Calculated properties

KBr₂Cl in R-3m, no. 166; rSCAN; mixing energy relative to KBr₃ and KCl₃ in the R-3m structure: 65.99 meV/atom